{"formula": "Pb4MgS2Se3 (11-20)", "sg": "R3m, #160", "case": "d_slab = 8.3 Å", "xc": "HSE06 hybrid DFT", "remark": "doubtful: the cells may differ in a second way, such as a distortion that only some of them made, so their differences needn't come from the stated change", "electron affinity χ [eV]": 3.00}
{"formula": "BiCuSF2 (110)", "sg": "Cmcm, #63", "case": "d_slab = 14.7 Å", "xc": "DFT (PBEsol)", "electron affinity χ [eV]": 3.68}
{"formula": "HgCd2SeTe2 (010)", "sg": "Cmc21, #36", "case": "d_slab = 7.8 Å", "xc": "HSE06 hybrid DFT", "electron affinity χ [eV]": 3.94}
{"formula": "In2Al2AsSb3", "sg": "P3m1", "case": "(11-20) surface, 8.8 Å film", "xc": "HSE06 hybrid DFT", "electron affinity χ [eV]": 3.62}
{"formula": "Cu2SrSiS4 (100)", "sg": "I-42m, #121", "case": "d_slab = 15.3 Å", "xc": "HSE06 hybrid DFT", "electron affinity χ [eV]": 3.05}
{"formula": "SnCu2Cl6", "sg": "R3, #146", "case": "2D sheet, 4-layer slab", "xc": "r2SCAN+rVV10", "remark": "doubtful", "electron affinity χ [eV]": 4.86}
{"formula": "ullmannite-type IrSbS (001)", "case": "d_slab = 15.1 Å", "xc": "r2SCAN+rVV10", "electron affinity χ [eV]": 4.56}
{"formula": "YHBrI", "case": "Va(Br)⁰ in a sheet, supercell size: 36 atoms", "xc": "DFT (PBEsol)", "remark": "doubtful", "electron affinity χ [eV]": 3.27}
{"formula": "LuLiTe2 (11-20)", "sg": "P-3m1, #164", "case": "d_slab = 4.2 Å", "xc": "DFT-LDA", "electron affinity χ [eV]": 4.25}
{"formula": "Bi2SnZn (110)", "sg": "I-42d, #122", "case": "d_slab = 4.6 Å", "xc": "DFT (PBEsol)", "electron affinity χ [eV]": 4.12}
{"formula": "orthorhombic BeSiN2", "sg": "Pna21", "case": "(010) surface, 14.4 Å film", "xc": "r2SCAN meta-GGA", "electron affinity χ [eV]": 2.69}
{"formula": "In3Al2P4Sb", "sg": "R3m", "case": "(11-20) surface, 4.1 Å film", "xc": "r2SCAN meta-GGA", "electron affinity χ [eV]": 3.57}